Calculated properties

compound  system  theory  average Sr-O bond distance [angstrom]  average Sr-C bond distance [angstrom]  minimum intermolecular H–H distance [angstrom]  min. intermol. C-H dist. [angstrom]  minimum intermolecular C–C distance [angstrom]
solid Sr(C17H29)2(thf) (C17H29 has SMILES CC(C)(C)c1cc(C(C)(C)C)[c-](C(C)(C)C)c1)  molecular crystal, space group P21/c, 4 formula units per primitive cell, hypothetical packing copied from the Ba analogue  rev-vdW-DF2  2.594  2.878  2.09  2.72  3.54